First-principles data

Compound	Symmetry	Case	Method	Remark	Result
YRu2P2 (yttrium ruthenium phosphide)	I4/mmm	ε_[001] = -1%, uniaxial	r2SCAN+SOC	-	volume 15 Å³ per atom
YNi2B2C	I4/mmm	-1.5% biaxial strain in the (110) plane	MACE-MPA-0 (machine-learned potential)	-	volume 11 Å³ per atom
Ba2Zn3As2O2	I4/mmm	-	SevenNet-0 (machine-learned potential)	-	volume 20 Å³ per atom
TaVMoSi6 (tantalum vanadium molybdenum silicide)	P2	biaxial ε_∥ = -1.2%, (001) plane	PET-OMat-S (machine-learned potential)	-	volume 13 Å³ per atom
Ba3ZrTi2O9 (barium zirconium titanium oxide)	P4/mmm	biaxial ε_∥ = -0.5%, (001) plane	PBEsol	-	volume 13 Å³ per atom
PtAgCuNi intermetallic	Pmmm	-	SevenNet-l3i5 (machine-learned potential)	-	volume 14 Å³ per atom
AlNbO4	Pnc2	-0.75% biaxial strain in the (100) plane	MACE-MPA-0 (machine-learned potential)	-	lowest optical phonon at the zone centre (negative if imaginary) 130.9 cm⁻¹
wurtzite ZnS	-	starting prototype: wurtzite	LAK	doubtful: it includes the strain energy of another functional's geometry	energy relative to the R3m structure 3.70 meV/atom